According to DFT-r2SCAN, Ac<sub>2</sub>O<sub>2</sub>Se [No. 164] has an energy separation between the two highest valence bands of 0.00 eV.
At the r2SCAN+rVV10 shifted to the HSE06 gap level, HgC<sub>4</sub>N<sub>3</sub>H<sub>5</sub>Cl<sub>2</sub> [No. 11] shows a refractive index n at 17° from [100] (λ = 589 nm) of 1.78, a refractive index n<sub>b</sub> at 589 nm of 1.96 and a refractive index (589 nm, 11° from c) of 2.03.
At the r2SCAN with spin–orbit coupling level, C<sub>16</sub>H<sub>12</sub>ClFO<sub>3</sub>S [No. 2] shows a SOC-induced valence-band spin splitting of 0.00 meV, a k-linear spin-splitting coefficient of the valence band of 0.00 eV Å, a spin splitting Δ<sub>CB</sub> of 0.00 meV and a spin-splitting strength α in the conduction band of 0.00 eV Å.
At the r2SCAN shifted to the HSE06 gap level, Ca3Ce2TiP6 [C2/m] shows a refractive index n<sub>b</sub> at 589 nm of 3.68, a refractive index n at 10° from [100] (λ = 589 nm) of 3.69 and a refractive index (589 nm, 30° from c) of 3.21.
According to r2SCAN+U, U2KRb2O7 [Cmcm] has an occupation n_4p per Rb atom of 5.9, a centroid of the occupied Rb 4p PDOS (E<sub>VBM</sub> = 0) of -10.42 eV, an occupation n_3p per K atom of 6.0, a centroid of the occupied K 3p PDOS (E<sub>VBM</sub> = 0) of -12.97 eV, an occupation n_6d per U atom of 1.7 and a centroid of the occupied U 6d PDOS (E<sub>VBM</sub> = 0) of -3.95 eV.
At the DFT-r2SCAN level, Sr2MnTe3 [Pnma] shows a mean-field estimate of the ordering temperature of 148 K, a Weiss constant θ of -184 K and a spin-wave bandwidth of 17 meV.
At the r2SCAN with spin–orbit coupling level, VTlPS<sub>5</sub> [No. 12] shows a μ<sub>orb</sub> of V (spins ∥ b) of -0.019 Bohr magnetons and an orbital magnetic moment of vanadium with spins along [302] of -0.010 Bohr magnetons.
At the r2SCAN+rVV10 level, CdCsAsSe<sub>3</sub> [No. 14] shows a density-of-states mass of conduction electrons of 5.3 m₀, an effective density of states for electrons at T = 300 K of 3e+20 per cm³, an energy separation to the next conduction band of 0.00 eV, a hole mass of 2.2 m₀, a density of states effective mass of holes of 3.9 m₀ and an effective density of states in the valence band at 300 K of 1.9e+20 per cm³.